When Hf7AlC2N2 [Pmm2] (at p = 8 GPa) is calculated with DFT (PBEsol), the volume is 14.4 Å³/atom.